DFT results

1. cyclo[C(O)CCHCHCHCCHCH](ads) on Rh(100): rev-vdW-DF2 shortest adsorbate-to-substrate O–Rh bond distance 2.14 Å, shortest adsorbate-to-substrate C–Rh bond distance 1.99 Å, oxygen–carbon bond length in the adsorbate 1.36 Å, d_max(C-C) within the adsorbate 1.48 Å